compound, system, method, remark, result
OH-terminated amorphous SiO2 (4.1 OH nm⁻²), "WCl5 adsorbed on a full inhibitor layer of bis(dimethylamino)dimethylsilane (bound by SiMe2(NMe2)2 + H* → SiC4H12N* + C2H7N; 2.1 per nm²), 1.45 nm² cell", transition-state theory on HSE06-D3(BJ)//r2SCAN+rVV10, not checked against measurements; one patch of a glass that a learned potential made; the slab has a lower form; with estimated vibrations, Arrhenius activation energy of molecular desorption (400 °C) 0.98 eV; log10 of the rate constant of molecular desorption in s⁻¹ (250 °C) 7.6; log10 of the rate constant of molecular desorption in s⁻¹ (400 °C) 9.8; log10 of the rate constant of molecular desorption in s⁻¹ (550 °C) 11.1
amorphous Si3N4 with 4.3 NH2 and 4.3 NH per nm², "Si2Cl6 adsorbed, 1.16 nm² cell", transition-state theory on ωB97M-V//r2SCAN+rVV10, not checked against measurements; includes a surface proton's move; one patch of a glass that a learned potential made; the slab has a lower form, Arrhenius activation energy of molecular desorption (250 °C) 1.26 eV; log10 of the rate constant of molecular desorption in s⁻¹ (150 °C) 4.2; log10 of the rate constant of molecular desorption in s⁻¹ (250 °C) 7.0; log10 of the rate constant of molecular desorption in s⁻¹ (350 °C) 9.0; log10 of the rate constant of molecular desorption in s⁻¹ (450 °C) 10.3
OH-terminated amorphous HfO2 (6.7 OH nm⁻²), "HfCl4 adsorbed on a full inhibitor layer of 3-hexyne (bound by hexyne + H* → C6H11*; 2.5 per nm²), less one molecule per cell,, 1.19 nm² cell", transition-state theory on r2SCAN+rVV10, not checked against measurements; one patch of a glass that a learned potential made; with estimated vibrations, Arrhenius activation energy of molecular desorption (250 °C) 1.84 eV; log10 of the prefactor of molecular desorption in s⁻¹ (250 °C) 17.7; log10 of the rate constant of molecular desorption in s⁻¹ (150 °C) -4.2; log10 of the rate constant of molecular desorption in s⁻¹ (250 °C) 0.0; log10 of the rate constant of molecular desorption in s⁻¹ (350 °C) 2.8
OH-terminated amorphous Al2O3 (7.2 OH nm⁻²), "PCl3 adsorbed, 1.11 nm² cell", transition-state theory on optB88-vdW//r2SCAN+rVV10, not checked against measurements; includes a surface proton's move; one patch of a glass that a learned potential made; the slab has a lower form, Arrhenius activation energy of molecular desorption (250 °C) 0.71 eV; log10 of the rate constant of molecular desorption in s⁻¹ (150 °C) 8.4; log10 of the rate constant of molecular desorption in s⁻¹ (250 °C) 10.1; log10 of the rate constant of molecular desorption in s⁻¹ (350 °C) 11.2; log10 of the rate constant of molecular desorption in s⁻¹ (450 °C) 11.9
bare Ru(0001), "H2 adsorbed on a full inhibitor layer of (dimethylamino)trimethylsilane (bound by SiMe3(NMe2) → SiC5H14N* + ½ H2; 1.9 per nm²), 1.57 nm² cell", transition-state theory on r2SCAN+rVV10, this method missed its lab check on layers' densities and losses; includes a rearrangement of the surface; the adsorbed molecule has a nearly broken bond, Arrhenius activation energy of molecular desorption (250 °C) 0.25 eV; log10 of the prefactor of molecular desorption in s⁻¹ (250 °C) 15.0; log10 of the rate constant of molecular desorption in s⁻¹ (150 °C) 12.0; log10 of the rate constant of molecular desorption in s⁻¹ (250 °C) 12.6; log10 of the rate constant of molecular desorption in s⁻¹ (350 °C) 13.0
bare Mo(110), "Mo(CO)6 adsorbed on a full inhibitor layer of C6H6 (bound by C6H6 → C6H5* + ½ H2; 2.6 per nm²), less one molecule per cell,, 1.54 nm² cell", transition-state theory on optB88-vdW//r2SCAN+rVV10, not checked against measurements; the adsorbed molecule has taken so much charge that it has all but reacted; with estimated vibrations, Arrhenius activation energy of molecular desorption (250 °C) 4.09 eV; log10 of the rate constant of molecular desorption in s⁻¹ (150 °C) -29.6; log10 of the rate constant of molecular desorption in s⁻¹ (250 °C) -20.3; log10 of the rate constant of molecular desorption in s⁻¹ (350 °C) -14.0
clean tungsten (110) surface, "MoCl5 adsorbed on a full inhibitor layer of methanesulfonic acid (bound by MeSO3H → CH3SO3* + ½ H2; 6.1 per nm²), less one molecule per cell,, 1.48 nm² cell", transition-state theory on optB88-vdW//r2SCAN+rVV10, not checked against measurements; with estimated vibrations, Arrhenius activation energy of molecular desorption (400 °C) 2.06 eV; log10 of the rate constant of molecular desorption in s⁻¹ (250 °C) -1.2; log10 of the rate constant of molecular desorption in s⁻¹ (400 °C) 3.3; log10 of the rate constant of molecular desorption in s⁻¹ (550 °C) 6.1
clean copper (111) surface, "trimethoxy(propyl)silane adsorbed, 1.48 nm² cell", transition-state theory on optB88-vdW//r2SCAN+rVV10, not checked against measurements, Arrhenius activation energy of molecular desorption (250 °C) 1.01 eV; log10 of the rate constant of molecular desorption in s⁻¹ (150 °C) 6.6; log10 of the rate constant of molecular desorption in s⁻¹ (250 °C) 8.9; log10 of the rate constant of molecular desorption in s⁻¹ (350 °C) 10.5; log10 of the rate constant of molecular desorption in s⁻¹ (450 °C) 11.6